| compound | space group | theory | small-sphere absorption in water over the 400–700 nm range [μm²/μm³] | small-sphere absorption in water over the 700–1350 nm range [μm²/μm³] |
|---|---|---|---|---|
| MgZr6Zn | P4/mmm | r²SCAN | 15 | 4.0 |
| InRh4Te8 | F-43m | r2SCAN+rVV10 | 15 | 5.3 |